With mBEEF, we obtain for Mg5Pd4In4 (space group P-1) a density of states within about 0.4 eV of the Fermi level of 0.259 states/eV per atom.
With TASK, we obtain for Ni5Al3 (space group Cmmm) a density of states within about 0.4 eV of the Fermi level of 0.416 states/eV per atom.
With r²SCAN+SOC, we obtain for YSc3Cu4 (space group P4/mmm) a density of states within about 0.4 eV of the Fermi level of 0.692 states/eV per atom.
With LDA, we obtain for Ti2IrSi2 (space group C2/m) a density of states within about 0.4 eV of the Fermi level of 0.651 states/eV per atom.